## amorphous indium-gallium oxide (1:5 In:Ga), O atom (bonded to 3 Ga at 1.88 to 2.04 Å), quenched structure 2, no defects
HSE06 on r2SCAN geometries results
remark: such values missed their lab check; a learned potential made the glass
¹⁷O quadrupolar coupling constant C_Q: 3.78 MHz

## underdense amorphous InGaZnO$_{4}$ of density 5.24 g/cm³, O atom (bonded to 1 In, 1 Ga and 2 Zn at 1.87 to 2.09 Å), quenched structure 6, no defects
HSE06 on r2SCAN geometries results
remark: such values missed their lab check; a learned potential made the glass
¹⁷O quadrupolar coupling constant C_Q: 3.41 MHz